Computed values

## adsorbed Si2Cl6 on a dried amorphous SiO2 surface having strained, exposed Si atoms and 1.4 free OH groups per nm², coverage 0.69 per nm², reacted: split into Si2Cl5 (on O) and Cl (on Si), 1 Si-Cl bond opened
RPBE-D3//r2SCAN+rVV10 results
remark: the same calculation in r2SCAN+rVV10 missed its lab check; one small patch, and a learned potential made the glass; the surface is metastable, as it has a lower form; other products may be lower
reactive adsorption energy relative to the gas-phase molecule (negative = exothermic): -2.87 eV